DFT results

Task: estimate the r2SCAN result for Ta substituting for Ti at the (131) twin boundary in C54 TiSi2 (1.37 solute atoms per nm², with a the shortest axis and c the longest) (remark: not checked against measurements; the solute's site lies off the boundary plane).
Answer: segregation energy from the same sort of site in bulk TiSi2 (negative if bound) (most stable site) 0.07 eV